Calculated properties

- C1 W1 [P-6m2, no. 187], free-standing (10-10) slab, 0.51 nm thick,, 4-atomic-layer slab, asymmetrically terminated, topmost layer C, 300 K, J ∥ [0001]: PBEsol on rescaled r²SCAN geometries (remark: not checked against measurements; functionals differ widely on its moments) G_ball/W (ΔEF = -0.2 eV) 8.16 G₀/nm, G_ball/W (ΔEF = -0.1 eV) 8.20 G₀/nm, G_ball/W (ΔEF = +0.1 eV) 7.75 G₀/nm, G_ball/W (ΔEF = +0.2 eV) 7.12 G₀/nm
- Al1 Co1 [Pm-3m, no. 221], free-standing (110) slab, 0.8 nm thick,, slab of 4 atomic layers, ordered H adlayer (8.9 atoms/nm²) on the top surface, 300 K, transport along [001]: RPBE on rescaled PBEsol geometries (remark: not checked against measurements) width-normalised Sharvin conductance GSh/W 7.27 G₀/nm, ballistic electrical conductance divided by cross-section area 0.694 ×10¹⁵ S/m², ratio of ballistic conductance per cross-sectional area to that of the bulk 1.48, σ/σ_bulk in the constant relaxation time approximation with τ = τ_bulk 1.08, ballistic conductance relative to the clean film along the same crystal direction 0.788
- Ni1 Si1 [Pnma, no. 62], free-standing (010) slab, 2.34 nm thick,, at 300 K, for charge transport in the [100] direction in a slab of 14 atomic planes: RPBE on rescaled r²SCAN geometries (remark: not checked against measurements) G_ball/W (ΔEF = -0.2 eV) 15.1 G₀/nm, G_ball/W (ΔEF = -0.1 eV) 15.9 G₀/nm, G_ball/W (ΔEF = +0.1 eV) 17.4 G₀/nm, G_ball/W (ΔEF = +0.2 eV) 18.5 G₀/nm
- Al1 Pt1 [P2_13, no. 198], free-standing (111) slab, 0.56 nm thick,, thickness: 8 atomic layers, surfaces: nonequivalent, top termination: Pt, cut 0.87 Å above the next Al layer, temperature: 300 K, current direction: [10-1]: r2SCAN (remark: not checked against measurements) G_ball/W (ΔEF = -0.2 eV) 3.30 G₀/nm, G_ball/W (ΔEF = -0.1 eV) 3.75 G₀/nm, G_ball/W (ΔEF = +0.1 eV) 2.46 G₀/nm, G_ball/W (ΔEF = +0.2 eV) 2.46 G₀/nm
- Mo2N [I41/amd], free-standing 0.79 nm thick (001) film, 12 atomic layers, 300 K, current along the less conductive in-plane <100> axis: PBEsol + non-self-consistent spin-orbit coupling on rescaled r²SCAN geometries (remark: not checked against measurements) width-normalised Sharvin conductance GSh/W 3.72 G₀/nm, ballistic electrical conductance divided by cross-section area 0.366 ×10¹⁵ S/m², ratio of ballistic conductance per cross-sectional area to that of the bulk 0.389, σ/σ_bulk in the constant relaxation time approximation with τ = τ_bulk 0.262
- MoP [P-6m2], free-standing 3.02 nm thick (0001) film, 19 atomic layers, both faces Mo-terminated, 300 K, current along [1-100]: r2SCAN (remark: not checked against measurements) width-normalised Sharvin conductance GSh/W 22.6 G₀/nm, ballistic electrical conductance divided by cross-section area 0.580 ×10¹⁵ S/m², ratio of ballistic conductance per cross-sectional area to that of the bulk 0.977, σ/σ_bulk in the constant relaxation time approximation with τ = τ_bulk 0.687
- As1 Nb1 [I4_1md, no. 109], free-standing (001) slab, 1.18 nm thick,, thickness: 8 atomic layers, termination: asymmetric (Nb on top), top-side adsorbate: ordered O at 8.3 atoms/nm², temperature: 300 K, transport axis: in-plane <100> with the lower conductance: PBEsol + non-self-consistent spin-orbit coupling on rescaled r²SCAN geometries (remark: not checked against measurements) G_ball/W (ΔEF = -0.2 eV) 6.30 G₀/nm, G_ball/W (ΔEF = -0.1 eV) 5.94 G₀/nm, G_ball/W (ΔEF = +0.1 eV) 3.95 G₀/nm, G_ball/W (ΔEF = +0.2 eV) 3.84 G₀/nm
- Ru [P6_3/mmc, no. 194], free-standing (0001) slab, 1.71 nm thick,, at 300 K, for charge transport in the [11-20] direction in a slab of 8 atomic planes: RPBE on rescaled r²SCAN geometries (remark: not checked against measurements) G_ball/W (ΔEF = -0.2 eV) 33.9 G₀/nm, G_ball/W (ΔEF = -0.1 eV) 33.4 G₀/nm, G_ball/W (ΔEF = +0.1 eV) 33.7 G₀/nm, G_ball/W (ΔEF = +0.2 eV) 35.3 G₀/nm
- P1 Ta1 [I4_1md, no. 109], free-standing (112) slab, 0.43 nm thick,, 4-atomic-layer slab, asymmetrically terminated, topmost layer Ta, 300 K, J ∥ [1-10]: PBEsol on rescaled r²SCAN geometries (remark: not checked against measurements; very sensitive to the Fermi level) G_ball/W (ΔEF = -0.2 eV) 2.91 G₀/nm, G_ball/W (ΔEF = -0.1 eV) 1.41 G₀/nm, G_ball/W (ΔEF = +0.1 eV) 1.05 G₀/nm, G_ball/W (ΔEF = +0.2 eV) 1.92 G₀/nm
- Al1 Ru1 [Pm-3m, no. 221], free-standing (111) slab, 1.81 nm thick,, conduction along [10-1] at 300 K, 21 layers of atoms, each face ending in aluminum: PBEsol + non-self-consistent spin-orbit coupling on rescaled r²SCAN geometries (remark: not checked against measurements) width-normalised Sharvin conductance GSh/W 18.0 G₀/nm, ballistic electrical conductance divided by cross-section area 0.775 ×10¹⁵ S/m², ratio of ballistic conductance per cross-sectional area to that of the bulk 0.580, σ/σ_bulk in the constant relaxation time approximation with τ = τ_bulk 0.315
- Rh [Fm-3m], free-standing 0.38 nm thick (100) film, 2 atomic layers, 300 K, current along [001]: RPBE on rescaled r²SCAN geometries (remark: not checked against measurements; functionals differ widely on its moments) G_ball/W (ΔEF = -0.2 eV) 12.2 G₀/nm, G_ball/W (ΔEF = -0.1 eV) 11.9 G₀/nm, G_ball/W (ΔEF = +0.1 eV) 10.3 G₀/nm, G_ball/W (ΔEF = +0.2 eV) 9.79 G₀/nm
- Cu [Fm-3m, no. 225], free-standing (111) slab, 0.62 nm thick,, slab of 3 atomic layers, ordered F adlayer (9 atoms/nm²) on the top surface, 300 K, transport along [10-1]: r2SCAN (remark: not checked against measurements) G_ball/W (ΔEF = -0.2 eV) 6.07 G₀/nm, G_ball/W (ΔEF = -0.1 eV) 6.17 G₀/nm, G_ball/W (ΔEF = +0.1 eV) 6.24 G₀/nm, G_ball/W (ΔEF = +0.2 eV) 6.23 G₀/nm
- Pt [Fm-3m, no. 225], free-standing (100) slab, 0.78 nm thick,, at 300 K, for charge transport in the [001] direction in a slab of 4 atomic planes: PBEsol (remark: not checked against measurements) width-normalised Sharvin conductance GSh/W 15.4 G₀/nm, ballistic electrical conductance divided by cross-section area 1.52 ×10¹⁵ S/m², ratio of ballistic conductance per cross-sectional area to that of the bulk 0.696, σ/σ_bulk in the constant relaxation time approximation with τ = τ_bulk 0.516
- Nb [Im-3m], free-standing 1.15 nm thick (111) film, 12 atomic layers, 300 K, current along [10-1]: PBEsol on rescaled r²SCAN geometries (remark: not checked against measurements; functionals differ widely on its moments) G_ball/W (ΔEF = -0.2 eV) 12.3 G₀/nm, G_ball/W (ΔEF = -0.1 eV) 8.28 G₀/nm, G_ball/W (ΔEF = +0.1 eV) 7.71 G₀/nm, G_ball/W (ΔEF = +0.2 eV) 8.30 G₀/nm
- Ir [Fm-3m, no. 225], free-standing (111) slab, 4 nm thick,, at 300 K, for charge transport in the [10-1] direction in a slab of 18 atomic planes: RPBE on rescaled r²SCAN geometries (remark: not checked against measurements; a lower magnetic state may have been missed) width-normalised Sharvin conductance GSh/W 90.7 G₀/nm, ballistic electrical conductance divided by cross-section area 1.74 ×10¹⁵ S/m², ratio of ballistic conductance per cross-sectional area to that of the bulk 0.872, σ/σ_bulk in the constant relaxation time approximation with τ = τ_bulk 0.742
- Mo1 Si2 [I4/mmm, no. 139], free-standing (001) slab, 1.17 nm thick,, 9 atomic layers thick, terminated on each side by Si 1.29 Å above the next Mo plane before relaxation, ordered top-side O adsorption at 9.7×10¹⁴ atoms/cm², [110] transport at 300 K: RPBE on rescaled r²SCAN geometries (remark: not checked against measurements; partly reconstructed from the ideal cut) G_ball/W (ΔEF = -0.2 eV) 4.46 G₀/nm, G_ball/W (ΔEF = -0.1 eV) 3.43 G₀/nm, G_ball/W (ΔEF = +0.1 eV) 4.58 G₀/nm, G_ball/W (ΔEF = +0.2 eV) 5.86 G₀/nm
- TaSi2 [P6222], free-standing 0.44 nm thick (0001) film, 2 atomic layers, 300 K, current along [11-20]: RPBE on rescaled r²SCAN geometries (remark: not checked against measurements) G_ball/W (ΔEF = -0.2 eV) 3.77 G₀/nm, G_ball/W (ΔEF = -0.1 eV) 4.03 G₀/nm, G_ball/W (ΔEF = +0.1 eV) 3.72 G₀/nm, G_ball/W (ΔEF = +0.2 eV) 3.21 G₀/nm
- W [Im-3m, no. 229], free-standing (110) slab, 0.67 nm thick,, slab of 3 atomic layers, ordered F adlayer (7 atoms/nm²) on the top surface, 300 K, transport along [001]: RPBE on rescaled r²SCAN geometries (remark: not checked against measurements) G_ball/W (ΔEF = -0.2 eV) 11.0 G₀/nm, G_ball/W (ΔEF = -0.1 eV) 9.29 G₀/nm, G_ball/W (ΔEF = +0.1 eV) 8.44 G₀/nm, G_ball/W (ΔEF = +0.2 eV) 9.18 G₀/nm
- Mo [Im-3m, no. 229], free-standing (111) slab, 0.91 nm thick,, at 300 K, for charge transport in the [1-21] direction in a slab of 10 atomic planes: PBEsol on rescaled r²SCAN geometries (remark: not checked against measurements) width-normalised Sharvin conductance GSh/W 7.14 G₀/nm, ballistic electrical conductance divided by cross-section area 0.613 ×10¹⁵ S/m², ratio of ballistic conductance per cross-sectional area to that of the bulk 0.479, σ/σ_bulk in the constant relaxation time approximation with τ = τ_bulk 0.183
- Co1 Si2 [Fm-3m, no. 225], free-standing (110) slab, 3.01 nm thick,, at 300 K, for charge transport in the [1-10] direction in a slab of 16 atomic planes: RPBE on rescaled r²SCAN geometries (remark: not checked against measurements) G_ball/W (ΔEF = -0.2 eV) 30.0 G₀/nm, G_ball/W (ΔEF = -0.1 eV) 28.0 G₀/nm, G_ball/W (ΔEF = +0.1 eV) 25.7 G₀/nm, G_ball/W (ΔEF = +0.2 eV) 24.0 G₀/nm
- Ag [Fm-3m, no. 225], free-standing (100) slab, 1.23 nm thick,, at 300 K, for charge transport in the [001] direction in a slab of 6 atomic planes: r2SCAN (remark: not checked against measurements) width-normalised Sharvin conductance GSh/W 12.7 G₀/nm, ballistic electrical conductance divided by cross-section area 0.797 ×10¹⁵ S/m², ratio of ballistic conductance per cross-sectional area to that of the bulk 0.930, σ/σ_bulk in the constant relaxation time approximation with τ = τ_bulk 0.893
- Al1 Rh1 [Pm-3m, no. 221], free-standing (110) slab, 2.95 nm thick,, at 300 K, for charge transport in the [001] direction in a slab of 14 atomic planes: r2SCAN (remark: not checked against measurements) width-normalised Sharvin conductance GSh/W 18.7 G₀/nm, ballistic electrical conductance divided by cross-section area 0.490 ×10¹⁵ S/m², ratio of ballistic conductance per cross-sectional area to that of the bulk 1.05, σ/σ_bulk in the constant relaxation time approximation with τ = τ_bulk 0.901
- Al2 Cu1 [I4/mcm, no. 140], free-standing (110) slab, 3.11 nm thick,, [1-1-1] transport at 300 K, 29-atomic-layer slab with two Al-terminated surfaces, each cleaved 1.35 Å above the underlying Al layer: RPBE on rescaled r²SCAN geometries (remark: not checked against measurements) G_ball/W (ΔEF = -0.2 eV) 31.8 G₀/nm, G_ball/W (ΔEF = -0.1 eV) 33.3 G₀/nm, G_ball/W (ΔEF = +0.1 eV) 31.8 G₀/nm, G_ball/W (ΔEF = +0.2 eV) 29.9 G₀/nm
- CoSi [P213], free-standing 0.66 nm thick (100) film, 12 atomic layers, both faces Co/Si-terminated and cut 0.87 Å above the next Co/Si layer, with 5.2 N atoms/nm² adsorbed in an ordered layer on the top face, 300 K, current along the more conductive in-plane <100> axis: PBEsol on rescaled r²SCAN geometries (remark: not checked against measurements; functionals differ widely on its moments) G_ball/W (ΔEF = -0.2 eV) 1.06 G₀/nm, G_ball/W (ΔEF = -0.1 eV) 2.41 G₀/nm, G_ball/W (ΔEF = +0.1 eV) 2.49 G₀/nm, G_ball/W (ΔEF = +0.2 eV) 2.53 G₀/nm
- N1 Ti1 [Fm-3m, no. 225], free-standing (100) slab, 4.02 nm thick,, at 300 K, for charge transport in the [001] direction in a slab of 19 atomic planes: r2SCAN (remark: not checked against measurements) width-normalised Sharvin conductance GSh/W 57.4 G₀/nm, ballistic electrical conductance divided by cross-section area 1.11 ×10¹⁵ S/m², ratio of ballistic conductance per cross-sectional area to that of the bulk 0.982, σ/σ_bulk in the constant relaxation time approximation with τ = τ_bulk 0.920
- Al1 Ir1 [Pm-3m, no. 221], free-standing (111) slab, 0.43 nm thick,, conduction along [10-1] at 300 K, 5 layers of atoms, each face ending in aluminum: RPBE on rescaled r²SCAN geometries (remark: not checked against measurements) width-normalised Sharvin conductance GSh/W 3.98 G₀/nm, ballistic electrical conductance divided by cross-section area 0.705 ×10¹⁵ S/m², ratio of ballistic conductance per cross-sectional area to that of the bulk 2.20, σ/σ_bulk in the constant relaxation time approximation with τ = τ_bulk 1.34
- Al [Fm-3m], free-standing 0.42 nm thick (110) film, 3 atomic layers, 300 K, current along [001]: r2SCAN (remark: not checked against measurements) G_ball/W (ΔEF = -0.2 eV) 6.64 G₀/nm, G_ball/W (ΔEF = -0.1 eV) 6.71 G₀/nm, G_ball/W (ΔEF = +0.1 eV) 6.78 G₀/nm, G_ball/W (ΔEF = +0.2 eV) 6.84 G₀/nm
- N1 Ta1 [P-6m2, no. 187], free-standing (10-10) slab, 1.27 nm thick,, 10-atomic-layer slab, asymmetrically terminated, topmost layer Ta, 300 K, J ∥ [1-210]: RPBE on rescaled r²SCAN geometries (remark: not checked against measurements; a slightly lower magnetic state may exist) width-normalised Sharvin conductance GSh/W 8.39 G₀/nm, ballistic electrical conductance divided by cross-section area 0.507 ×10¹⁵ S/m², ratio of ballistic conductance per cross-sectional area to that of the bulk 12.3, σ/σ_bulk in the constant relaxation time approximation with τ = τ_bulk 11.8
- Au [Fm-3m, no. 225], free-standing (111) slab, 1.43 nm thick,, at 300 K, for charge transport in the [10-1] direction in a slab of 6 atomic planes: RPBE on rescaled r²SCAN geometries (remark: not checked against measurements) width-normalised Sharvin conductance GSh/W 16.7 G₀/nm, ballistic electrical conductance divided by cross-section area 0.887 ×10¹⁵ S/m², ratio of ballistic conductance per cross-sectional area to that of the bulk 1.02, σ/σ_bulk in the constant relaxation time approximation with τ = τ_bulk 0.987
- Os [P6_3/mmc, no. 194], free-standing (0001) slab, 1.08 nm thick,, at 300 K, for charge transport in the [11-20] direction in a slab of 5 atomic planes: PBEsol + non-self-consistent spin-orbit coupling on rescaled r²SCAN geometries (remark: not checked against measurements) G_ball/W (ΔEF = -0.2 eV) 18.5 G₀/nm, G_ball/W (ΔEF = -0.1 eV) 19.5 G₀/nm, G_ball/W (ΔEF = +0.1 eV) 21.6 G₀/nm, G_ball/W (ΔEF = +0.2 eV) 21.6 G₀/nm
- Ta [Im-3m, no. 229], free-standing (100) slab, 1.82 nm thick,, at 300 K, for charge transport in the [001] direction in a slab of 11 atomic planes: PBEsol + non-self-consistent spin-orbit coupling on rescaled r²SCAN geometries (remark: not checked against measurements) G_ball/W (ΔEF = -0.2 eV) 33.6 G₀/nm, G_ball/W (ΔEF = -0.1 eV) 32.9 G₀/nm, G_ball/W (ΔEF = +0.1 eV) 24.5 G₀/nm, G_ball/W (ΔEF = +0.2 eV) 22.3 G₀/nm
- Si2 Ti1 [Fddd, no. 70], free-standing (001) slab, 0.64 nm thick,, axes chosen so that a < b < c, 3-atomic-layer slab, ordered oxygen overlayer on the upper surface, coverage 5.1 atoms nm⁻², 300 K, current in the [100] direction: PBEsol on rescaled r²SCAN geometries (remark: not checked against measurements) G_ball/W (ΔEF = -0.2 eV) 2.90 G₀/nm, G_ball/W (ΔEF = -0.1 eV) 2.64 G₀/nm, G_ball/W (ΔEF = +0.1 eV) 2.95 G₀/nm, G_ball/W (ΔEF = +0.2 eV) 3.80 G₀/nm